First-principles data

Compound	Space group	Case	Functional	Remark	Result
zinc-blende BP	F$\bar{4}$3m, no. 216	sodium incorporated on the boron sublattice, charge state +1, 1 unpaired electron, off-center Na, free-carrier scattering neglected, defect concentration 1×10²⁰ cm⁻³	r²SCAN + T-matrix and Boltzmann transport	this method missed its lab check on dopants that give free carriers; leaves out scattering by the defect's spin or reorientation; rough, as its spin state depends on the k-points; rough, as an atom is too loosely held to be harmonic; its structure depends on the supercell's size	mean phonon-defect scattering rate from the mass change alone (1.5 THz) 0.0054 ns⁻¹; mean phonon-defect scattering rate from the mass change alone (2 THz) 0.018 ns⁻¹; mean phonon-defect scattering rate from the mass change alone (3 THz) 0.098 ns⁻¹; mean phonon-defect scattering rate from the mass change alone (4 THz) 0.36 ns⁻¹; mean phonon-defect scattering rate from the mass change alone (6 THz) 3.4 ns⁻¹; mean phonon-defect scattering rate from the mass change alone (8 THz) 13 ns⁻¹
bixbyite In2O3	Ia-3	Ca on In's site, C2-symmetric In site, charge +1, no free-carrier scattering, 1e20 defects/cm³	PBEsol (partly with r²SCAN force constants) + T-matrix and Boltzmann transport	the same calculation in r2SCAN missed its lab check on dopants that give free carriers	mean phonon-defect scattering rate from the mass change alone (0.5 THz) 0.0071 ns⁻¹; mean phonon-defect scattering rate from the mass change alone (1 THz) 0.11 ns⁻¹; mean phonon-defect scattering rate from the mass change alone (1.5 THz) 0.52 ns⁻¹; mean phonon-defect scattering rate from the mass change alone (2 THz) 1.6 ns⁻¹; mean phonon-defect scattering rate from the mass change alone (3 THz) 7.7 ns⁻¹; mean phonon-defect scattering rate from the mass change alone (4 THz) 28 ns⁻¹